Calculated properties

With HSE06+BSE, we obtain for trigonal AlAsSiS [P3m1, #156] ((0001) plane strained biaxially by +1%, remaining dimensions unchanged) a median energy of the optical transitions of 4.715 eV.